A neutral H interstitial in BaCa$_4$Zn in P4/mmm (24 atoms per supercell) was studied in SOGGA, where its average DOS within approximately ±0.4 eV of the Fermi level equals 1.117 states/eV per atom. The (110) surface of Fe2CoPt2Ni in P4mm (3.7 Å film) was studied in DFT (r2SCAN), where its E$_{vac}$ − E$_F$ equals 4.9 eV. A (110) slab of MgMnRhPt (thickness ≈ 9 Å, Cd substituted for the outermost Mg) was studied in DFT (PBEsol), where its magnetic moment equals 1.1 μB per atom. A (100) film of BaZnAl3 (about 13 Å thick, with Mg for the outermost Zn) was studied in DFT (r2SCAN), where its E$_{vac}$ − E$_F$ equals 3.6 eV. A neutral vacancy on the Y sublattice (next to 1 Sn and 5 Te) in Y$_5$SnTe$_4$ in I4/m (30 atoms per supercell) was studied in DFT (r2SCAN), where its average DOS within approximately ±0.4 eV of the Fermi level equals 0.372 states/eV per atom. Within DFT (r2SCAN), Mo$_4$C$_3$(11$\bar{2}$0) surface in R3m (7.5-Å-thick slab) is found to have an E$_{vac}$ − E$_F$ of 4.2 eV. Within DFT (r2SCAN), SrMo15 in R-3m (far pair) is found to have a closest separation of the Sr atom pair of 5.295 Å. A Zr substitutional on Hf in Hf$_2$Ni$_3$Cu$_4$ in C2/m (sublattice concentration 1/8) was studied in DFT (PBEsol), where its substitution energy equals 0.1 eV.